{"formula": "Si: silicon with 1 B and 2 Sb added, and 2 Si removed, structure 899a02", "xc": "PBEsol", "energy referenced to the starting point [eV]": -0.32}